First-principles data

DFT-r2SCAN predicts that the La2Sc2Bi2P(100) surface [I4/mmm, No. 139] (12.1 Å film) has a vacuum work function of 3.1 eV. HLE17 gives GaGeO3 [P-31m, No. 162] a calculated largest spacing between adjacent energy levels near the Fermi level of 2.809 eV and a calculated energy separation between the highest filled and lowest empty states of 2.809 eV. DFT-HSE06 predicts that the point defect Sn(As) (next to 3 Al and 1 In) in In2Al4As3Sb3 [P1, No. 1] (1 in 6) has a calculated largest spacing between adjacent energy levels near the Fermi level of 0.598 eV and a calculated energy separation between the highest filled and lowest empty states of 0.000 eV. DFT-HSE06 gives the point defect Se(O) (site 1 of 3) in NaPb2O6I [P21/c, No. 14] (1 in 24) a length of lattice vector a of 5.996 Å, a lattice parameter b of 5.799 Å, a length of lattice vector c of 10.42 Å, a d_avg (doped site to nearest atom) of 2.506 Å and a relative change in mean atomic volume of 6.125 %.